formula & space group & system & method & result \\
\hline
Cs$_4$CdAsP & R3m & - & PET-OMat-S+D3(BJ) (machine-learned potential) & wavenumber of the lowest-lying optical phonon at the Brillouin zone centre (negative if imaginary) 35.13 cm-1 \\
MgCo2Sn2S2 & C2/m & -3% biaxial strain in the (001) plane & PBE & net spin moment 0.0 μB per atom \\
Hf$_5$CN$_4$ & R$\bar{3}$m & uniaxial strain ε = -2% along [0001] & PBEsol & electronic density of states near the Fermi level (within about 0.2 eV) 0.270 states/eV per atom; energy relative to the unstrained structure 5.588 meV atom⁻¹; axial stress under uniaxial loading (tensile positive) -7.756 GPa \\
GaAl$_5$P$_3$As$_3$ & Cm & - & GFN1-xTB (tight binding) & bulk modulus K 67 GPa \\
ordered Y$_3$Sc$_{0.5}$Ga$_{0.5}$N$_4$ & P2/m & - & PBEsol & formation energy -1.6 eV per atom \\
Bi$_2$RuFeO$_6$ & R3 & - & PBEsol & a 5.619 Å; lattice constant c 13.31 Å; theoretical density 9.179 g/cm³; mean NN distance 2.072 Å \\
ordered Si$_{0.5}$Ge$_{0.5}$ & R$\bar{3}$m & ε$_{biax}$ = +2% in the (0001) plane, all other strains zero & PBE & wavenumber of the lowest-lying optical phonon at the Brillouin zone centre (negative if imaginary) 86.36 cm-1 \\
Zr2Te3 & R-3 & +0.5% uniaxial strain along [0001] & PBE & electronic density of states near the Fermi level (within about 0.2 eV) 0.470 states/eV per atom \\
SrZrO$_2$Te & P4/mmm & - & GW (G₀W₀@PBEsol) & calculated E$_g$^dir 2.591 eV \\
β-InSe & - & - & PBEsol+D3(BJ) & polycrystalline shear modulus in the Voigt-Reuss-Hill approximation 17.66 GPa; E$_{VRH}$ 45.23 GPa; elastic tensor component C$_{11}$ 69.48 GPa; elastic tensor component C$_{12}$ 24.85 GPa; elastic tensor component C$_{13}$ 17.17 GPa \\
ordered K$_{0.5}$Li$_{0.5}$TaS$_3$ & R3 & - & PBE & formation energy -1.1 eV per atom \\
Fe$_3$CoPtNi & P4mm & - & MACE-MPA-0 (machine-learned potential) & volume per atom 13 Å3/atom \\